Simulation summary

formula; symmetry; system; functional; volume [Å3/atom]
ordered InP0.2Sb0.8; Cmmm; pressurized to 3 GPa; PBEsol; 24.2
Ti3Ni3Si2Ge; P-6; -; PBEsol; 13.0
Sn3SeTe2; P-3m1; -; r2SCAN+rVV10; 30.1
IrIn4; Im-3m; -; TPSS; 24.6